Simulation summary

| compound | system | method | remark | IIR per cell (E ⊥ surface) [km/mol] |
|---|---|---|---|---|
| Q³ α-cristobalite SiO₂(101) surface (4.9 SiOH nm⁻²) | band of the O-H stretch of OH bonded to Ga (one mode per cell) at the reacting site after the step Ga-O-H* + HfCl4 → Ga-O-HfCl3* + HCl (earlier: GaMe3 binds at O-H and loses Me as CH4, then H2O replaces the grafted group's Me with OH, releasing CH4 (twice)), 1.6 nm² cell | r2SCAN+rVV10 | not checked against measurements; the product may have lower forms | 24 |